First-principles data

When tetragonal Li2SrTa2Se7 (space group I4/mmm) is calculated with PBEsol (remark: doubtful: it includes the strain energy of another functional's geometry), the formation energy per atom is -0.87 eV/atom.